Relaxed structures from a DFT study of the reaction Si2H5* → SiH2* + SiH3* (decomposition of an adsorbed fragment; the group's SiH3 moves to a surface Ge atom that is three or more bonds from its site, and its Si atom bonds to a surface Ge atom that is two bonds from its site) at the two atoms of one dimer (Ge-Si2H5 and Ge-H) on otherwise clean Si(001)-2×1, with its top layer of Ge

They can include metastable forms and reference structures, such as a clean host or a free molecule. Learned potentials proposed many of the starting structures, and made any amorphous part.

A slab (Ge16H38Si98), relaxed in r2SCAN+rVV10 with the first 64 atoms held:
152
Lattice="15.3748 0 0 0 15.3748 0 0 0 25" pbc="T T F"
H 1.922 0.789 6
H 5.766 0.789 6
H 9.609 0.789 6
H 13.453 0.789 6
H 1.922 3.055 6
H 5.766 3.055 6
H 9.609 3.055 6
H 13.453 3.055 6
H 1.922 4.633 6
H 5.766 4.633 6
H 9.609 4.633 6
H 13.453 4.633 6
H 1.922 6.899 6
H 5.766 6.899 6
H 9.609 6.899 6
H 13.453 6.899 6
H 1.922 8.476 6
H 5.766 8.476 6
H 9.609 8.476 6
H 13.453 8.476 6
H 1.922 10.742 6
H 5.766 10.742 6
H 9.609 10.742 6
H 13.453 10.742 6
H 1.922 12.32 6
H 5.766 12.32 6
H 9.609 12.32 6
H 13.453 12.32 6
H 1.922 14.586 6
H 5.766 14.586 6
H 9.609 14.586 6
H 13.453 14.586 6
Si 1.922 1.922 6.968
Si 5.766 1.922 6.968
Si 9.609 1.922 6.968
Si 13.453 1.922 6.968
Si 1.922 5.766 6.968
Si 5.766 5.766 6.968
Si 9.609 5.766 6.968
Si 13.453 5.766 6.968
Si 1.922 9.609 6.968
Si 5.766 9.609 6.968
Si 9.609 9.609 6.968
Si 13.453 9.609 6.968
Si 1.922 13.453 6.968
Si 5.766 13.453 6.968
Si 9.609 13.453 6.968
Si 13.453 13.453 6.968
Si 0 1.922 8.327
Si 3.844 1.922 8.327
Si 7.687 1.922 8.327
Si 11.531 1.922 8.327
Si 0 5.766 8.327
Si 3.844 5.766 8.327
Si 7.687 5.766 8.327
Si 11.531 5.766 8.327
Si 0 9.609 8.327
Si 3.844 9.609 8.327
Si 7.687 9.609 8.327
Si 11.531 9.609 8.327
Si 0 13.453 8.327
Si 3.844 13.453 8.327
Si 7.687 13.453 8.327
Si 11.531 13.453 8.327
Si 3.858 0 9.686
Si 7.637 0 9.686
Si 11.543 0 9.688
Si 15.323 -0.001 9.684
Si 3.888 3.843 9.684
Si 7.674 3.841 9.68
Si 11.582 3.844 9.688
Si 15.356 3.844 9.686
Si 3.856 7.687 9.684
Si 7.645 7.687 9.681
Si 11.555 7.687 9.682
Si 15.322 7.687 9.686
Si 3.888 11.532 9.682
Si 7.675 11.535 9.678
Si 11.585 11.532 9.686
Si 15.356 11.532 9.684
Si 9.584 0.002 10.972
Si 1.938 3.845 10.966
Si 9.627 3.844 10.964
Si 1.898 7.685 10.963
Si 9.597 7.687 10.956
Si 1.937 11.533 10.963
Si 9.63 11.537 10.958
Si 1.898 15.373 10.963
Si 5.744 -0.001 11.123
Si 13.428 -0.001 11.122
Si 5.79 3.836 11.11
Si 13.476 3.852 11.13
Si 5.749 7.684 11.109
Si 13.432 7.688 11.131
Si 5.789 11.541 11.105
Si 13.478 11.524 11.129
Si 1.92 1.92 12.297
Si 9.614 1.926 12.309
Si 1.923 5.765 12.302
Si 9.647 5.766 12.284
Si 1.919 9.611 12.291
Si 9.655 9.615 12.271
Si 1.925 13.452 12.303
Si 9.617 13.451 12.308
Si 5.769 1.922 12.519
Si 13.456 1.921 12.516
Si 5.754 5.758 12.5
Si 13.447 5.77 12.538
Si 5.754 9.616 12.486
Si 13.45 9.607 12.537
Si 5.769 13.45 12.518
Si 13.459 13.451 12.519
Si 7.771 5.795 13.74
Si 7.775 9.581 13.714
Si 0.075 1.79 13.794
Si 7.762 1.786 13.804
Si 3.769 2.042 13.787
Si 11.464 2.05 13.801
Si 3.766 5.628 13.78
Si 11.432 5.684 13.803
Si 0.082 5.908 13.805
Si 0.086 9.468 13.803
Si 3.763 9.741 13.757
Si 11.434 9.697 13.797
Si 3.776 13.317 13.796
Si 11.466 13.326 13.802
Si 0.08 13.577 13.8
Si 7.764 13.587 13.801
Ge 10.603 0 14.608
Ge 0.934 3.846 14.592
Ge 8.687 3.797 14.636
Ge 0.949 11.523 14.601
Ge 8.684 11.573 14.626
Ge 2.912 15.367 14.604
Ge 2.99 7.689 14.671
Ge 8.414 7.697 15.04
Ge 10.92 7.693 14.996
Ge 3.313 3.835 15.39
Ge 11.062 3.86 15.405
Ge 0.554 7.689 15.443
Ge 3.335 11.512 15.393
Ge 11.058 11.516 15.404
Ge 0.531 15.373 15.409
Ge 8.218 15.373 15.411
H 4.32 8.02 16.336
H 11.403 7.697 16.456
H 5.04 5.804 16.945
Si 7.43 7.88 17.197
Si 5.179 7.235 17.313
H 7.578 9.286 17.662
H 8.135 6.988 18.159
H 4.585 7.463 18.654

A slab (Ge16H38Si98), relaxed in r2SCAN+rVV10 with the first 64 atoms held:
152
Lattice="15.3748 0 0 0 15.3748 0 0 0 25" pbc="T T F"
H 1.922 0.789 6
H 5.766 0.789 6
H 9.609 0.789 6
H 13.453 0.789 6
H 1.922 3.055 6
H 5.766 3.055 6
H 9.609 3.055 6
H 13.453 3.055 6
H 1.922 4.633 6
H 5.766 4.633 6
H 9.609 4.633 6
H 13.453 4.633 6
H 1.922 6.899 6
H 5.766 6.899 6
H 9.609 6.899 6
H 13.453 6.899 6
H 1.922 8.476 6
H 5.766 8.476 6
H 9.609 8.476 6
H 13.453 8.476 6
H 1.922 10.742 6
H 5.766 10.742 6
H 9.609 10.742 6
H 13.453 10.742 6
H 1.922 12.32 6
H 5.766 12.32 6
H 9.609 12.32 6
H 13.453 12.32 6
H 1.922 14.586 6
H 5.766 14.586 6
H 9.609 14.586 6
H 13.453 14.586 6
Si 1.922 1.922 6.968
Si 5.766 1.922 6.968
Si 9.609 1.922 6.968
Si 13.453 1.922 6.968
Si 1.922 5.766 6.968
Si 5.766 5.766 6.968
Si 9.609 5.766 6.968
Si 13.453 5.766 6.968
Si 1.922 9.609 6.968
Si 5.766 9.609 6.968
Si 9.609 9.609 6.968
Si 13.453 9.609 6.968
Si 1.922 13.453 6.968
Si 5.766 13.453 6.968
Si 9.609 13.453 6.968
Si 13.453 13.453 6.968
Si 0 1.922 8.327
Si 3.844 1.922 8.327
Si 7.687 1.922 8.327
Si 11.531 1.922 8.327
Si 0 5.766 8.327
Si 3.844 5.766 8.327
Si 7.687 5.766 8.327
Si 11.531 5.766 8.327
Si 0 9.609 8.327
Si 3.844 9.609 8.327
Si 7.687 9.609 8.327
Si 11.531 9.609 8.327
Si 0 13.453 8.327
Si 3.844 13.453 8.327
Si 7.687 13.453 8.327
Si 11.531 13.453 8.327
Si 3.859 0 9.688
Si 7.639 0.001 9.69
Si 11.538 0 9.69
Si 15.321 0.001 9.686
Si 3.89 3.841 9.68
Si 7.674 3.84 9.678
Si 11.586 3.839 9.68
Si 15.358 3.844 9.685
Si 3.856 7.689 9.684
Si 7.648 7.688 9.682
Si 11.559 7.692 9.676
Si 15.323 7.688 9.687
Si 3.89 11.532 9.684
Si 7.673 11.533 9.682
Si 11.576 11.531 9.688
Si 15.354 11.53 9.687
Si 9.634 3.832 10.948
Si 9.606 7.693 10.949
Si 1.897 0.001 10.965
Si 9.583 0.005 10.983
Si 1.943 3.843 10.963
Si 1.899 7.687 10.966
Si 1.94 11.531 10.964
Si 9.623 11.531 10.969
Si 5.745 0.001 11.127
Si 13.425 0.003 11.123
Si 5.787 3.832 11.106
Si 13.476 3.848 11.124
Si 5.748 7.69 11.108
Si 13.431 7.688 11.128
Si 5.789 11.538 11.115
Si 13.47 11.526 11.128
Si 9.675 5.76 12.242
Si 1.92 1.923 12.302
Si 9.605 1.932 12.318
Si 1.924 5.764 12.302
Si 1.917 9.61 12.302
Si 9.641 9.608 12.289
Si 9.611 13.45 12.313
Si 1.92 13.453 12.3
Si 5.771 1.925 12.525
Si 13.446 1.926 12.519
Si 5.753 5.76 12.483
Si 13.44 5.765 12.525
Si 5.75 9.612 12.505
Si 13.431 9.609 12.533
Si 5.768 13.452 12.524
Si 13.449 13.454 12.517
Si 7.805 5.793 13.647
Si 0.07 1.795 13.795
Si 7.766 1.797 13.81
Si 3.771 2.053 13.794
Si 11.456 2.067 13.807
Si 3.777 5.638 13.791
Si 11.434 5.666 13.789
Si 0.071 5.893 13.79
Si 0.065 9.478 13.794
Si 7.765 9.574 13.75
Si 3.765 9.743 13.795
Si 11.424 9.692 13.809
Si 3.767 13.327 13.794
Si 11.459 13.332 13.806
Si 0.071 13.58 13.793
Si 7.761 13.59 13.812
Ge 2.905 0.003 14.603
Ge 10.598 0.013 14.605
Ge 0.934 3.846 14.609
Ge 2.913 7.688 14.603
Ge 0.929 11.528 14.603
Ge 8.682 11.576 14.643
Ge 8.624 3.83 14.714
Ge 8.424 7.651 15.014
Ge 10.925 7.67 14.99
Ge 0.523 -0.001 15.405
Ge 8.218 0.01 15.413
Ge 3.326 3.847 15.405
Ge 11.06 3.872 15.422
Ge 0.531 7.684 15.403
Ge 3.313 11.536 15.408
Ge 11.059 11.519 15.409
H 7.609 4.061 16.402
H 11.403 7.659 16.453
H 5.774 7.341 16.752
Si 7.233 7.19 17.018
Si 7.621 4.964 17.649
H 7.599 8.054 18.173
H 8.954 4.755 18.259
H 6.56 4.373 18.502

A slab (Ge16H38Si98), relaxed in r2SCAN+rVV10 with the first 64 atoms held:
152
Lattice="15.3748 0 0 0 15.3748 0 0 0 25" pbc="T T F"
H 1.922 0.789 6
H 5.766 0.789 6
H 9.609 0.789 6
H 13.453 0.789 6
H 1.922 3.055 6
H 5.766 3.055 6
H 9.609 3.055 6
H 13.453 3.055 6
H 1.922 4.633 6
H 5.766 4.633 6
H 9.609 4.633 6
H 13.453 4.633 6
H 1.922 6.899 6
H 5.766 6.899 6
H 9.609 6.899 6
H 13.453 6.899 6
H 1.922 8.476 6
H 5.766 8.476 6
H 9.609 8.476 6
H 13.453 8.476 6
H 1.922 10.742 6
H 5.766 10.742 6
H 9.609 10.742 6
H 13.453 10.742 6
H 1.922 12.32 6
H 5.766 12.32 6
H 9.609 12.32 6
H 13.453 12.32 6
H 1.922 14.586 6
H 5.766 14.586 6
H 9.609 14.586 6
H 13.453 14.586 6
Si 1.922 1.922 6.968
Si 5.766 1.922 6.968
Si 9.609 1.922 6.968
Si 13.453 1.922 6.968
Si 1.922 5.766 6.968
Si 5.766 5.766 6.968
Si 9.609 5.766 6.968
Si 13.453 5.766 6.968
Si 1.922 9.609 6.968
Si 5.766 9.609 6.968
Si 9.609 9.609 6.968
Si 13.453 9.609 6.968
Si 1.922 13.453 6.968
Si 5.766 13.453 6.968
Si 9.609 13.453 6.968
Si 13.453 13.453 6.968
Si 0 1.922 8.327
Si 3.844 1.922 8.327
Si 7.687 1.922 8.327
Si 11.531 1.922 8.327
Si 0 5.766 8.327
Si 3.844 5.766 8.327
Si 7.687 5.766 8.327
Si 11.531 5.766 8.327
Si 0 9.609 8.327
Si 3.844 9.609 8.327
Si 7.687 9.609 8.327
Si 11.531 9.609 8.327
Si 0 13.453 8.327
Si 3.844 13.453 8.327
Si 7.687 13.453 8.327
Si 11.531 13.453 8.327
Si 3.873 0 9.691
Si 7.659 0 9.694
Si 11.565 0 9.679
Si 15.338 -0.001 9.679
Si 3.877 3.844 9.679
Si 7.657 3.842 9.677
Si 11.566 3.843 9.692
Si 15.347 3.843 9.692
Si 3.874 7.687 9.692
Si 7.648 7.687 9.687
Si 11.559 7.687 9.677
Si 15.339 7.687 9.678
Si 3.876 11.531 9.677
Si 7.658 11.533 9.675
Si 11.567 11.533 9.691
Si 15.345 11.533 9.69
Si 9.623 0.002 10.972
Si 1.931 3.846 10.969
Si 9.605 3.843 10.963
Si 1.909 7.685 10.962
Si 9.611 7.688 10.955
Si 1.929 11.532 10.965
Si 9.606 11.534 10.96
Si 1.91 15.373 10.963
Si 5.765 0 11.132
Si 13.45 -0.001 11.113
Si 5.768 3.844 11.103
Si 13.456 3.844 11.137
Si 5.763 7.686 11.136
Si 13.446 7.688 11.107
Si 5.769 11.532 11.099
Si 13.457 11.532 11.136
Si 1.917 1.918 12.298
Si 9.603 1.927 12.31
Si 1.926 5.767 12.303
Si 9.573 5.765 12.28
Si 1.919 9.609 12.292
Si 9.575 9.613 12.276
Si 1.922 13.453 12.303
Si 9.607 13.452 12.306
Si 5.762 1.931 12.51
Si 13.45 1.914 12.523
Si 5.775 5.749 12.516
Si 13.472 5.78 12.521
Si 5.777 9.626 12.508
Si 13.474 9.597 12.52
Si 5.762 13.443 12.51
Si 13.454 13.46 12.526
Si 11.438 5.805 13.748
Si 11.439 9.574 13.745
Si 3.766 9.743 13.748
Si 0.073 1.783 13.795
Si 11.453 1.782 13.805
Si 3.767 2.045 13.784
Si 7.749 2.056 13.798
Si 3.772 5.627 13.774
Si 7.777 5.672 13.784
Si 0.091 5.913 13.812
Si 0.094 9.462 13.812
Si 7.777 9.707 13.776
Si 3.774 13.311 13.795
Si 7.753 13.324 13.791
Si 0.078 13.583 13.801
Si 11.455 13.597 13.805
Ge 8.603 0.002 14.604
Ge 0.93 3.841 14.589
Ge 10.532 3.798 14.631
Ge 0.942 11.527 14.601
Ge 10.533 11.581 14.626
Ge 2.921 15.366 14.602
Ge 3.019 7.69 14.687
Ge 8.235 7.692 14.984
Ge 10.739 7.691 15.047
Ge 10.986 0.002 15.415
Ge 3.307 3.837 15.385
Ge 8.153 3.862 15.401
Ge 3.328 11.507 15.389
Ge 8.156 11.52 15.392
Ge 0.539 15.373 15.413
Ge 0.572 7.688 15.454
H 4.253 8.015 16.303
H 11.33 7.692 16.464
H 4.837 5.799 17.029
Si 7.354 7.769 17.197
Si 5.074 7.233 17.331
H 7.56 9.117 17.789
H 8.017 6.766 18.074
H 4.46 7.58 18.638

A slab (Ge16H38Si98), relaxed in r2SCAN+rVV10 with the first 64 atoms held:
152
Lattice="15.3748 0 0 0 15.3748 0 0 0 25" pbc="T T F"
H 1.922 0.789 6
H 5.766 0.789 6
H 9.609 0.789 6
H 13.453 0.789 6
H 1.922 3.055 6
H 5.766 3.055 6
H 9.609 3.055 6
H 13.453 3.055 6
H 1.922 4.633 6
H 5.766 4.633 6
H 9.609 4.633 6
H 13.453 4.633 6
H 1.922 6.899 6
H 5.766 6.899 6
H 9.609 6.899 6
H 13.453 6.899 6
H 1.922 8.476 6
H 5.766 8.476 6
H 9.609 8.476 6
H 13.453 8.476 6
H 1.922 10.742 6
H 5.766 10.742 6
H 9.609 10.742 6
H 13.453 10.742 6
H 1.922 12.32 6
H 5.766 12.32 6
H 9.609 12.32 6
H 13.453 12.32 6
H 1.922 14.586 6
H 5.766 14.586 6
H 9.609 14.586 6
H 13.453 14.586 6
Si 1.922 1.922 6.968
Si 5.766 1.922 6.968
Si 9.609 1.922 6.968
Si 13.453 1.922 6.968
Si 1.922 5.766 6.968
Si 5.766 5.766 6.968
Si 9.609 5.766 6.968
Si 13.453 5.766 6.968
Si 1.922 9.609 6.968
Si 5.766 9.609 6.968
Si 9.609 9.609 6.968
Si 13.453 9.609 6.968
Si 1.922 13.453 6.968
Si 5.766 13.453 6.968
Si 9.609 13.453 6.968
Si 13.453 13.453 6.968
Si 0 1.922 8.327
Si 3.844 1.922 8.327
Si 7.687 1.922 8.327
Si 11.531 1.922 8.327
Si 0 5.766 8.327
Si 3.844 5.766 8.327
Si 7.687 5.766 8.327
Si 11.531 5.766 8.327
Si 0 9.609 8.327
Si 3.844 9.609 8.327
Si 7.687 9.609 8.327
Si 11.531 9.609 8.327
Si 0 13.453 8.327
Si 3.844 13.453 8.327
Si 7.687 13.453 8.327
Si 11.531 13.453 8.327
Si 3.873 0 9.691
Si 7.658 0 9.695
Si 11.564 0 9.679
Si 15.338 0 9.68
Si 3.88 3.844 9.678
Si 7.657 3.843 9.677
Si 11.565 3.841 9.688
Si 15.348 3.844 9.692
Si 3.874 7.688 9.693
Si 7.647 7.688 9.688
Si 11.558 7.688 9.674
Si 15.339 7.688 9.679
Si 3.88 11.531 9.678
Si 7.656 11.532 9.678
Si 11.563 11.533 9.688
Si 15.347 11.531 9.692
Si 1.91 0 10.964
Si 9.623 0 10.971
Si 1.936 3.845 10.966
Si 9.607 3.841 10.96
Si 1.909 7.688 10.965
Si 9.611 7.689 10.952
Si 1.935 11.53 10.965
Si 9.605 11.532 10.961
Si 5.763 -0.001 11.133
Si 13.449 0 11.112
Si 5.768 3.847 11.107
Si 13.454 3.84 11.131
Si 5.76 7.689 11.138
Si 13.443 7.688 11.103
Si 5.768 11.527 11.108
Si 13.453 11.535 11.13
Si 1.92 1.922 12.301
Si 9.604 1.925 12.306
Si 1.924 5.767 12.303
Si 9.577 5.764 12.271
Si 1.921 9.608 12.303
Si 9.57 9.611 12.277
Si 9.603 13.45 12.305
Si 1.92 13.453 12.3
Si 5.759 1.931 12.511
Si 13.449 1.915 12.523
Si 5.776 5.755 12.52
Si 13.462 5.774 12.509
Si 5.778 9.621 12.524
Si 13.459 9.601 12.51
Si 5.762 13.442 12.513
Si 13.448 13.46 12.523
Si 11.438 5.806 13.744
Si 11.434 9.571 13.744
Si 0.073 1.787 13.795
Si 11.453 1.781 13.805
Si 7.749 2.046 13.791
Si 3.768 2.059 13.794
Si 3.777 5.635 13.791
Si 7.786 5.684 13.772
Si 0.076 5.898 13.797
Si 0.074 9.474 13.798
Si 3.775 9.744 13.79
Si 7.782 9.691 13.788
Si 3.769 13.32 13.792
Si 7.752 13.317 13.795
Si 0.072 13.586 13.793
Si 11.451 13.593 13.804
Ge 2.918 0.002 14.6
Ge 0.93 3.842 14.604
Ge 10.536 3.799 14.626
Ge 2.926 7.69 14.605
Ge 0.927 11.531 14.602
Ge 10.528 11.578 14.627
Ge 8.603 15.37 14.605
Ge 8.25 7.68 15.005
Ge 10.747 7.687 15.049
Ge 10.986 0 15.414
Ge 3.313 3.85 15.408
Ge 8.157 3.864 15.374
Ge 0.539 7.686 15.413
Ge 3.31 11.53 15.407
Ge 8.153 11.51 15.397
Ge 0.535 15.373 15.409
H 11.363 7.689 16.455
H 5.825 7.533 16.993
Si 7.3 7.669 17.186
H 7.548 8.995 17.815
H 9.46 5.558 18.208
H 7.201 4.795 18.577
Si 8.093 5.977 18.605
H 8.155 6.499 19.996

A slab (Ge16H38Si98), relaxed in r2SCAN+rVV10 with the first 64 atoms held:
152
Lattice="15.3748 0 0 0 15.3748 0 0 0 25" pbc="T T F"
H 1.922 0.789 6
H 5.766 0.789 6
H 9.609 0.789 6
H 13.453 0.789 6
H 1.922 3.055 6
H 5.766 3.055 6
H 9.609 3.055 6
H 13.453 3.055 6
H 1.922 4.633 6
H 5.766 4.633 6
H 9.609 4.633 6
H 13.453 4.633 6
H 1.922 6.899 6
H 5.766 6.899 6
H 9.609 6.899 6
H 13.453 6.899 6
H 1.922 8.476 6
H 5.766 8.476 6
H 9.609 8.476 6
H 13.453 8.476 6
H 1.922 10.742 6
H 5.766 10.742 6
H 9.609 10.742 6
H 13.453 10.742 6
H 1.922 12.32 6
H 5.766 12.32 6
H 9.609 12.32 6
H 13.453 12.32 6
H 1.922 14.586 6
H 5.766 14.586 6
H 9.609 14.586 6
H 13.453 14.586 6
Si 1.922 1.922 6.968
Si 5.766 1.922 6.968
Si 9.609 1.922 6.968
Si 13.453 1.922 6.968
Si 1.922 5.766 6.968
Si 5.766 5.766 6.968
Si 9.609 5.766 6.968
Si 13.453 5.766 6.968
Si 1.922 9.609 6.968
Si 5.766 9.609 6.968
Si 9.609 9.609 6.968
Si 13.453 9.609 6.968
Si 1.922 13.453 6.968
Si 5.766 13.453 6.968
Si 9.609 13.453 6.968
Si 13.453 13.453 6.968
Si 0 1.922 8.327
Si 3.844 1.922 8.327
Si 7.687 1.922 8.327
Si 11.531 1.922 8.327
Si 0 5.766 8.327
Si 3.844 5.766 8.327
Si 7.687 5.766 8.327
Si 11.531 5.766 8.327
Si 0 9.609 8.327
Si 3.844 9.609 8.327
Si 7.687 9.609 8.327
Si 11.531 9.609 8.327
Si 0 13.453 8.327
Si 3.844 13.453 8.327
Si 7.687 13.453 8.327
Si 11.531 13.453 8.327
Si 3.866 0.001 9.692
Si 7.657 0.003 9.694
Si 11.555 -0.001 9.685
Si 15.328 -0.001 9.684
Si 3.884 3.844 9.682
Si 7.659 3.843 9.68
Si 11.562 3.842 9.692
Si 15.348 3.843 9.691
Si 3.868 7.685 9.689
Si 7.651 7.687 9.686
Si 11.562 7.685 9.674
Si 15.334 7.689 9.682
Si 3.878 11.533 9.675
Si 7.668 11.531 9.672
Si 11.58 11.535 9.682
Si 15.346 11.532 9.691
Si 9.62 11.539 10.944
Si 1.903 -0.001 10.966
Si 1.936 3.844 10.965
Si 9.603 3.843 10.972
Si 1.907 7.688 10.966
Si 9.614 7.683 10.95
Si 1.935 11.531 10.963
Si 9.61 15.372 10.983
Si 5.761 0.01 11.127
Si 5.775 3.848 11.117
Si 13.456 3.838 11.13
Si 5.758 7.677 11.124
Si 13.441 7.697 11.113
Si 5.776 11.534 11.091
Si 13.463 11.536 11.138
Si 13.439 15.362 11.124
Si 9.673 9.616 12.248
Si 1.92 1.923 12.302
Si 9.608 1.925 12.322
Si 1.922 5.766 12.303
Si 9.576 5.768 12.286
Si 1.924 9.611 12.301
Si 9.664 13.439 12.302
Si 1.915 13.45 12.302
Si 5.768 1.931 12.526
Si 13.449 1.912 12.522
Si 5.78 5.76 12.532
Si 13.462 5.772 12.503
Si 5.752 9.621 12.486
Si 13.44 9.607 12.528
Si 5.743 13.446 12.497
Si 13.415 13.453 12.546
Si 11.444 5.807 13.744
Si 7.801 9.582 13.655
Si 0.071 1.786 13.796
Si 11.463 1.777 13.819
Si 3.768 2.059 13.796
Si 7.756 2.069 13.821
Si 3.774 5.634 13.791
Si 7.787 5.681 13.802
Si 0.074 5.898 13.795
Si 0.072 9.48 13.79
Si 3.775 9.742 13.794
Si 11.435 9.714 13.796
Si 3.763 13.322 13.795
Si 11.422 13.425 13.847
Si 7.752 13.454 13.753
Si 0.061 13.579 13.79
Ge 2.912 0.004 14.602
Ge 8.71 0.06 14.638
Ge 0.925 3.841 14.603
Ge 10.55 3.8 14.635
Ge 2.92 7.687 14.602
Ge 0.928 11.531 14.607
Ge 8.715 11.504 14.737
Ge 8.346 7.686 14.991
Ge 10.843 7.739 15.015
Ge 3.309 3.849 15.409
Ge 8.171 3.875 15.414
Ge 0.536 7.692 15.406
Ge 3.319 11.53 15.409
Ge 11.14 11.54 15.409
Ge 11.074 15.314 15.383
Ge 0.531 15.367 15.405
H 7.633 11.288 16.441
H 11.373 7.683 16.456
H 5.776 8.009 16.834
Si 7.245 8.158 17.044
Si 7.642 10.381 17.68
H 7.654 7.295 18.184
H 8.978 10.581 18.289
H 6.585 10.963 18.545

A slab (Ge16H38Si98), relaxed in r2SCAN+rVV10 with the first 64 atoms held:
152
Lattice="15.3748 0 0 0 15.3748 0 0 0 25" pbc="T T F"
H 1.922 0.789 6
H 5.766 0.789 6
H 9.609 0.789 6
H 13.453 0.789 6
H 1.922 3.055 6
H 5.766 3.055 6
H 9.609 3.055 6
H 13.453 3.055 6
H 1.922 4.633 6
H 5.766 4.633 6
H 9.609 4.633 6
H 13.453 4.633 6
H 1.922 6.899 6
H 5.766 6.899 6
H 9.609 6.899 6
H 13.453 6.899 6
H 1.922 8.476 6
H 5.766 8.476 6
H 9.609 8.476 6
H 13.453 8.476 6
H 1.922 10.742 6
H 5.766 10.742 6
H 9.609 10.742 6
H 13.453 10.742 6
H 1.922 12.32 6
H 5.766 12.32 6
H 9.609 12.32 6
H 13.453 12.32 6
H 1.922 14.586 6
H 5.766 14.586 6
H 9.609 14.586 6
H 13.453 14.586 6
Si 1.922 1.922 6.968
Si 5.766 1.922 6.968
Si 9.609 1.922 6.968
Si 13.453 1.922 6.968
Si 1.922 5.766 6.968
Si 5.766 5.766 6.968
Si 9.609 5.766 6.968
Si 13.453 5.766 6.968
Si 1.922 9.609 6.968
Si 5.766 9.609 6.968
Si 9.609 9.609 6.968
Si 13.453 9.609 6.968
Si 1.922 13.453 6.968
Si 5.766 13.453 6.968
Si 9.609 13.453 6.968
Si 13.453 13.453 6.968
Si 0 1.922 8.327
Si 3.844 1.922 8.327
Si 7.687 1.922 8.327
Si 11.531 1.922 8.327
Si 0 5.766 8.327
Si 3.844 5.766 8.327
Si 7.687 5.766 8.327
Si 11.531 5.766 8.327
Si 0 9.609 8.327
Si 3.844 9.609 8.327
Si 7.687 9.609 8.327
Si 11.531 9.609 8.327
Si 0 13.453 8.327
Si 3.844 13.453 8.327
Si 7.687 13.453 8.327
Si 11.531 13.453 8.327
Si 7.637 -0.001 9.694
Si 15.32 0 9.686
Si 3.892 3.846 9.692
Si 7.67 3.844 9.69
Si 11.559 3.849 9.703
Si 15.347 3.845 9.691
Si 3.856 7.681 9.679
Si 7.644 7.683 9.676
Si 11.569 7.672 9.665
Si 15.332 7.684 9.684
Si 3.889 11.538 9.676
Si 7.67 11.536 9.672
Si 11.597 11.545 9.665
Si 15.367 11.533 9.684
Si 3.865 15.372 9.696
Si 11.526 15.37 9.697
Si 9.614 7.647 10.918
Si 9.645 11.566 10.915
Si 1.897 0.001 10.965
Si 1.936 3.845 10.965
Si 9.604 3.857 11.005
Si 1.904 7.688 10.968
Si 1.948 11.533 10.966
Si 9.57 15.357 11.002
Si 13.42 0.004 11.121
Si 5.793 3.847 11.133
Si 13.458 3.85 11.137
Si 5.743 7.676 11.102
Si 13.44 7.675 11.117
Si 13.481 11.534 11.112
Si 5.78 11.552 11.101
Si 5.752 15.365 11.146
Si 9.717 9.608 12.126
Si 1.915 1.923 12.301
Si 9.596 1.917 12.325
Si 1.91 5.766 12.304
Si 9.593 5.788 12.346
Si 1.948 9.611 12.305
Si 9.538 13.423 12.339
Si 1.914 13.455 12.303
Si 5.761 9.614 12.447
Si 5.764 1.925 12.531
Si 13.439 1.919 12.529
Si 5.757 5.777 12.534
Si 13.419 5.769 12.545
Si 13.489 9.608 12.492
Si 13.452 13.453 12.513
Si 5.782 13.439 12.557
Si 7.869 9.618 13.468
Si 11.46 9.607 13.688
Si 0.068 1.796 13.796
Si 7.753 1.795 13.825
Si 11.445 2.049 13.821
Si 3.762 2.055 13.796
Si 3.756 5.64 13.796
Si 11.405 5.694 13.827
Si 0.059 5.901 13.798
Si 0.094 9.48 13.787
Si 3.805 9.742 13.797
Si 3.764 13.324 13.793
Si 11.431 13.4 13.761
Si 0.068 13.583 13.801
Si 7.73 5.872 13.87
Si 7.757 13.475 13.906
Ge 2.909 0.001 14.605
Ge 10.527 0.027 14.649
Ge 0.925 3.85 14.606
Ge 2.92 7.699 14.606
Ge 0.938 11.533 14.607
Ge 8.66 3.825 14.672
Ge 10.88 7.711 14.997
Ge 8.39 7.897 15.047
Ge 8.32 11.371 15.03
Ge 10.823 11.468 15.033
Ge 0.528 0.004 15.41
Ge 3.307 3.847 15.41
Ge 11.04 3.862 15.417
Ge 0.534 7.694 15.409
Ge 3.324 11.534 15.408
Ge 8.159 15.357 15.437
H 11.431 7.793 16.43
H 6.046 9.587 16.444
Si 7.533 9.62 16.551
H 13.341 11.303 16.962
Si 11.876 11.479 17.157
H 11.633 12.78 17.832
H 7.893 9.619 17.998
H 11.364 10.382 18.014
